## ZrTi6Ge4 (space group R-3m), (0001) surface, 21.1 Å film
HSE12s results
DOS near E_F (about ±0.2 eV): 0.746 states/eV per atom

## Ca2AlF8, (100)-cut slab, about 13 Å thick (on the ordered crystal's own axes)
SG4 results
DOS near E_F (about ±0.2 eV): 1.032 states/eV per atom